Calculated properties

PBEsol + Boltzmann transport with a constant mean free path gives KS2Zr in R-3m (after r2SCAN structural relaxation) (remark: the same calculation in r2SCAN missed its lab check; the lattice has imaginary phonons at 295 K in one or more functionals; so anisotropic that a polycrystal's value can lie far from the mean) an ordinary Hall coefficient R0 at 295 K in a weak field parallel to a (negative for electron-like carriers) of -2.99 ×10⁻¹⁰ m³/C, an ordinary weak-field Hall coefficient at 295 K with the field along the c axis (negative for electron-like carriers) of -4.28 ×10⁻¹⁰ m³/C and a low-field ordinary Hall constant at 295 K, averaged over field directions (positive if hole-like) of -3.42 ×10⁻¹⁰ m³/C.